DFT results

Calculations on the (100) surface of HfWO4 in Pmn21 (6.1 Å film) with DFT-LDA yield an electron affinity of 3.64 eV.